Crystal & Space group & System & Functional & Remark & Result \\
\hline
amorphous SiO$_2$ surface bearing 4.1 OH groups per nm² & - & reaction [C4H10O3P]* + Ru(tmm)(CO)3 → [C4H10O3P]Ru(tmm)(CO)2* + CO (Ru(tmm)(CO)3 = tricarbonyl(trimethylenemethane)ruthenium) at a full inhibitor layer of butylphosphonic acid (bound by BuPO3H2 + OH* → PC4H10O3* + H2O; 3.4 per nm²), less one molecule per cell,, supercell area of 1.45 nm² & HSE06-D3(BJ)//r2SCAN+rVV10 & not checked against measurements; one patch of a glass that a learned potential made; the slab has a lower form & reaction energy before product desorption, relative to the separated reactants 0.53 eV; ΔE$_{rxn}$ (separated reactants → separated products) 0.76 eV \\
monoclinic ZrO$_2$($\bar{1}$11), hydroxylated (4.5 bridging OH per nm²) & - & reaction O-H* + MoOF4 → O-MoF4(OH)*, supercell area of 1.33 nm² & r2SCAN+rVV10 & not checked against measurements; other bonds change too & reaction energy before product desorption, relative to the separated reactants -2.81 eV \\
Σ59 (553)[1-10] symmetric tilt grain boundary in fcc Ag & - & - & PBEsol + Landauer transport & the same calculation in r2SCAN missed its lab check & specific resistance (resistance × area) 0.222 fΩ m²; mean electron reflection probability 16.2 %; Landauer conductance divided by cross-sectional area 0.7292 ×10¹⁵ S/m² \\
pristine W(110) & - & reaction HfCp(NMe2)3 → C11H22HfN3* + H* (by C-H scission; HfCp(NMe2)3 = (cyclopentadienyl)tris(dimethylamido)hafnium) at a full inhibitor layer of butylphosphonic acid (bound by BuPO3H2 → PC4H10O3* + ½ H2; 5.4 per nm²), less one molecule per cell,, in-plane cell area 1.48 nm², pressure of the gas 10 Pa & transition-state theory on rev-vdW-DF2//r2SCAN+rVV10 & not checked against measurements; from a constrained structure, not a true saddle; the final products' energy is unknown; the reference layer relaxed to a lower form; with estimated vibrations & log10 of the site-normalized net reaction rate in s⁻¹ at 150 °C, with competing channels neglected -74.4; log10 of the site-normalized net reaction rate in s⁻¹ at 250 °C, with competing channels neglected -61.6; log10 of the site-normalized net reaction rate in s⁻¹ at 350 °C, with competing channels neglected -52.8 \\
cubic In$_2$O$_3$ & - & In-site Ru (Ru$_\text{In}$), charge +2, spin 3/2, on the In site with 6 O at a mean 2.18 Å, about S6 symmetry, nucleus: In with 6 O at 2.11 to 2.24 Å, 3.85 Å from the atom with the most spin, mean of 6 alike & HSE06 & the isotropic part lacks core polarization & ¹¹⁵In hyperfine A-tensor eigenvalue with the smallest absolute value 2.10 MHz; ¹¹⁵In A-tensor principal component (middle in magnitude) 2.14 MHz; ¹¹⁵In HFC tensor principal value of greatest magnitude 4.16 MHz \\
HBr-mediated In–Sb bond scission in the InSb model cluster InCl$_2$(H$_2$O)-SbH$_2$ in water & - & explicit solvation by 3 extra waters, 1 molar etchant in preassociated form, bond from metal to entering group formed first & ωB97M-V/SMD//B3LYP-D4 & this method missed its lab check; includes the metal's uptake of water; the metal may hold too few waters & electronic energy of the entrance-channel complex relative to the separated-reactant asymptote -41.7 kJ mol⁻¹; relative electronic energy of TS1 (In–Br bond forming, separated reactants = 0) -37.9 kJ mol⁻¹; ΔE$_{elec}$(separated reactants → IM1, bond unbroken, new metal-bound group other than H2O) -72.7 kJ mol⁻¹; electronic energy of the second transition state (hydrogen transfer) with respect to the isolated reactants 21.3 kJ mol⁻¹; E$_{el}$(INT2) − E$_{el}$(separated reactants) with the bond intact and a new non-H2O ligand on the metal -36.5 kJ mol⁻¹; electronic energy of TS3 (In-Sb bond cleavage) relative to the separated reactants -32.3 kJ mol⁻¹ \\
the reaction Al(N(CH3)2)2(CH3O)* → Al(N(CH3)2)(CH3O)* + N(CH3)2* on Al-terminated Al3Ta(110) & - & - & r2SCAN+rVV10//rev-vdW-DF2 & this method puts whole depositions too far uphill & reaction energy E$_{rxn}$, non-interacting separate adsorbates 0.66 eV \\
In-doped rocksalt Al$_{0.75}$Sc$_{0.25}$N with 4.17% of the cation sites substituted & - & relaxed lattice parameters and positions (zero stress), one Al$_{34}$Sc$_{12}$In$_2$N$_{48}$ SQS, no configurational averaging & r²SCAN & not checked against measurements & a-axis length 4.206 Å \\
gas-phase dissociative electron attachment e⁻ + SiH3(SiMe3) → SiH2(SiMe3)⁻ + H & - & - & ωB97M-V//ωB97X-D3(BJ) & not checked against measurements & E$_{th}$ (thermochemical, 0 K) 2.14 eV \\
first transition state (TS1) along the pathway by which H$_2$SO$_4$ breaks the Ga–O bond of Ga(OH)$_2$(H$_2$O)-OGa(OH)$_2$(H$_2$O) (a cluster representing Ga$_2$O$_3$) in water & - & 3 further explicit waters, etchant at 1 mol/L, its parts already together, a path on which the metal first binds the new group; at this point: Ga-O forms & B3LYP-D4/C-PCM & - & r(Ga–O_leaving) 1.916 Å; absolute value of the imaginary frequency 67 cm-1; interatomic distance r(Ga-O) for the developing bond 2.626 Å; forming bond–leaving group bond angle 73 deg \\
2H-MoSe$_2$ & - & Cu interstitial (Cu$_\text{i}$) & r2SCAN+rVV10 with HSE06 band edges & a lower state may be missing & highest stable charge state 1 e; lowest stable charge state 0.00 e \\
HfBr4 & C2/c & - & RPBE//rev-vdW-DF2 & has imaginary modes; on a k-mesh that can miss the band edges & calculated E$_{gap}$ 3.15 eV \\